Simulation summary

| Crystal | Symmetry | Method | Result | expt. |
|---|---|---|---|---|
| Al7Sb3Te7 | #146 | r2SCAN+rVV10 | D_calc 4.33 g cm⁻³; atomization energy per atom 3.43 eV per atom | - |
| Pb7NiAl16Se16S16 | P2 | HSEsol | D_calc 4.65 g cm⁻³; signed distance to the hull of all other phases (positive above) 46 meV per atom | - |
| BCN | #9 | r²SCAN | D_calc 2.19 g cm⁻³; signed distance to the hull of all other phases (positive above) 90 meV per atom; atomization energy per atom 7.03 eV per atom | BCN (hexagonal): density = 2.237 g/cm³ (powder, X-ray density, sample 2 of 3, X-ray diffraction) |
| ScPtAl | P63/mmc | r²SCAN | D_calc 8.64 g cm⁻³; signed distance to the hull of all other phases (positive above) 71 meV per atom; atomization energy per atom 5.59 eV per atom; Fermi-level density of states 0.39 per eV per atom | - |
| BeGaAsTe | #160 | r²SCAN | D_calc 5.14 g cm⁻³; signed distance to the hull of all other phases (positive above) 13 meV per atom; atomization energy per atom 3.39 eV per atom | - |
| Ca2PbZrO6 | R-3 | r²SCAN | D_calc 5.61 g cm⁻³; signed distance to the hull of all other phases (positive above) 12 meV per atom; atomization energy per atom 5.74 eV per atom | - |
| YZrCN | P4/mmm | r²SCAN | D_calc 6.18 g cm⁻³; signed distance to the hull of all other phases (positive above) 105 meV per atom; atomization energy per atom 6.93 eV per atom; Fermi-level density of states 0.07 per eV per atom | - |
| NaIn7Sb7 | P-3m1 | r2SCAN+rVV10 | D_calc 5.47 g cm⁻³; signed distance to the hull of all other phases (positive above) 33 meV per atom; atomization energy per atom 2.82 eV per atom; Fermi-level density of states 0.13 per eV per atom | - |
| Y4Pt9Al24 | #2 | r²SCAN | D_calc 7.33 g cm⁻³; signed distance to the hull of all other phases (positive above) -56 meV per atom; atomization energy per atom 5.15 eV per atom; Fermi-level density of states 0.19 per eV per atom | - |
| Mg2NiIr2Ga | Cmcm | r²SCAN | D_calc 10.30 g cm⁻³; signed distance to the hull of all other phases (positive above) -9 meV per atom; atomization energy per atom 4.63 eV per atom; Fermi-level density of states 0.47 per eV per atom | - |
| MoAlSi | Fdd2 | r2SCAN+rVV10 | D_calc 5.92 g cm⁻³; signed distance to the hull of all other phases (positive above) 30 meV per atom; atomization energy per atom 5.25 eV per atom; Fermi-level density of states 0.53 per eV per atom | - |
| Ti6GaC | #148 | r²SCAN | D_calc 4.93 g cm⁻³; signed distance to the hull of all other phases (positive above) 94 meV per atom; atomization energy per atom 5.20 eV per atom; Fermi-level density of states 0.65 per eV per atom | - |
| InClF2 | #20 | r²SCAN | D_calc 4.55 g cm⁻³; signed distance to the hull of all other phases (positive above) 30 meV per atom; atomization energy per atom 3.65 eV per atom | - |
| Gd2BeB2O7 | #113 | r²SCAN | D_calc 6.34 g cm⁻³; signed distance to the hull of all other phases (positive above) 25 meV per atom; atomization energy per atom 6.91 eV per atom | - |
| Nb3InC2 | #194 | r²SCAN | D_calc 8.13 g cm⁻³; signed distance to the hull of all other phases (positive above) -7 meV per atom; atomization energy per atom 6.74 eV per atom; Fermi-level density of states 0.36 per eV per atom | - |
| Co2AuSe4 | Fd-3m | r2SCAN+rVV10 | D_calc 8.03 g cm⁻³; signed distance to the hull of all other phases (positive above) 38 meV per atom; atomization energy per atom 3.79 eV per atom; Fermi-level density of states 0.40 per eV per atom | - |
| gahnite (ZnAl2O4) | - | r²SCAN | D_calc 4.62 g cm⁻³; signed distance to the hull of all other phases (positive above) -66 meV per atom; atomization energy per atom 5.76 eV per atom | density = 4.6083 g/cm³ (gahnite, X-ray density) |
| Mg2GeTe2Se2 | #5 | r2SCAN+rVV10 | D_calc 4.32 g cm⁻³; signed distance to the hull of all other phases (positive above) 139 meV per atom; atomization energy per atom 3.30 eV per atom | - |
| Ta4Nb4Ge3C6 | P-6m2 | r²SCAN | D_calc 10.28 g cm⁻³; atomization energy per atom 7.31 eV per atom; Fermi-level density of states 0.42 per eV per atom | - |
| GaAlSiO5 | #62 | r²SCAN | D_calc 3.97 g cm⁻³; signed distance to the hull of all other phases (positive above) 9 meV per atom; atomization energy per atom 5.98 eV per atom | - |
| LiRu9 | #164 | r²SCAN | D_calc 11.10 g cm⁻³; signed distance to the hull of all other phases (positive above) 32 meV per atom; atomization energy per atom 5.79 eV per atom; Fermi-level density of states 0.74 per eV per atom | - |
| Na4Sb2O5 | #1 | r²SCAN | D_calc 3.95 g cm⁻³; signed distance to the hull of all other phases (positive above) 70 meV per atom; atomization energy per atom 3.77 eV per atom | - |
| Rb2Zn2ThSeS4 | #15 | r²SCAN | D_calc 4.39 g cm⁻³; signed distance to the hull of all other phases (positive above) 50 meV per atom; atomization energy per atom 3.96 eV per atom | - |
| Ta7B2C6 | #164 | r²SCAN | D_calc 14.07 g cm⁻³; signed distance to the hull of all other phases (positive above) 18 meV per atom; atomization energy per atom 8.27 eV per atom; Fermi-level density of states 0.32 per eV per atom | - |